{"formula": "surface decomposition of SiHBr* to SiBr* + H* on the Si termination of Mo5Si3(110)", "xc": "rev-vdW-DF2", "Si-H separation at the saddle point for the dissociating bond [angstrom]": 1.86, "magnitude of the imaginary frequency at the transition state in the rigid-slab approximation [cm^-1]": 164, "total net Bader charge of the adsorbed species in the TS geometry [e]": -0.28, "ZPVE correction to the forward barrier height [eV]": -0.05}
{"formula": "the reaction SiHN(CH3)2* → SiN(CH3)2* + H* on Co/Si-terminated CoSi2(110)", "xc": "rev-vdW-DF2", "Si-H separation at the saddle point for the dissociating bond [angstrom]": 2.28, "magnitude of the imaginary frequency at the transition state in the rigid-slab approximation [cm^-1]": 358, "total net Bader charge of the adsorbed species in the TS geometry [e]": 0.27, "ZPVE correction to the forward barrier height [eV]": -0.07}